Computed values

## clean Mo(110), surface Mo atom (bonded to 10 Mo, and to F of the adsorbate; 0.1 Å above the adsorbate-free surface's top heavy atom) beside intact adsorbed SiMe3F, coverage 0.89 per nm²
r²SCAN ΔSCF on r²SCAN+rVV10 geometries results
remark: its lab check passed, but had no case like this; at best metastable, as a reacted form is lower
Mo 3d5/2 binding energy (referenced to the Fermi level, calibrated to one measured line): 227.84 eV
Mo 3d5/2 core-level shift with respect to the substrate line: -0.05 eV
initial-state contribution to the substrate-referenced molybdenum 3d5/2 binding-energy shift: 0.10 eV
final-state contribution to the Mo 3d5/2 core-level shift relative to the substrate peak: -0.15 eV

## hydroxylated β-Ga2O3(010) (5.8 terminal OH/nm², 5.8 bridging OH/nm²), Mo atom (in F6Mo; bonded to 6 F, and to O of the surface) of reacted MoF6 (split into F5MoO (with O from the slab, on Ga) and F (on Ga)), coverage 0.73 per nm²
r²SCAN ΔSCF on r²SCAN+rVV10 geometries results
remark: its lab check passed, but had no case like this; its calibration, in a metal, may not carry over; other products may be lower; less sure, as electrons probably drifted into a level that the hole pulls down; functionals disagree widely; less sure for a transition metal in a compound
EB(Mo 3d5/2) (adsorbate-free surface E_vac = 0, calibrated to one experimental line): 239.40 eV

## Si0.5Ge0.5(100)-(2×1), with one Cl on each dimer atom, Mo atom (in Cl2MoO2; bonded to 2 O and 2 Cl, and to Cl of the surface) of reacted MoO2Cl2 (turned into Cl3MoO2 (with Cl from the slab, on Si)), coverage 0.82 per nm²
r²SCAN ΔSCF on r²SCAN+rVV10 geometries results
remark: its lab check passed, but had no case like this; one random arrangement of the alloy; its calibration, in a metal, may not carry over; other products may be lower; less sure, as electrons probably drifted into a level that the hole pulls down; functionals disagree widely; less sure for a transition metal in a compound
EB(Mo 3d5/2) (adsorbate-free surface E_vac = 0, calibrated to one experimental line): 237.01 eV